With PBEsol on r²SCAN geometries, we obtain for an interstitial chromium atom in Ta (Im-3m, #229) (remark: not checked against measurements) a solution energy (against bulk Cr) of 3.81 eV.

Calculations on gaseous AsFBr2 (name: dibromofluoroarsine) with G0W0@ωB97X-D3(BJ)//ωB97X-D3(BJ) (remark: not checked against measurements) yield a binding energy of occupied level 9 (counted from the highest, with levels of like energy grouped) of 20.3 eV, a binding energy of occupied level 10 (counted from the highest, with levels of like energy grouped) of 24.6 eV, a binding energy of occupied level 11 (counted from the highest, with levels of like energy grouped) of 25.5 eV and a binding energy of occupied level 12 (counted from the highest, with levels of like energy grouped) of 36.8 eV.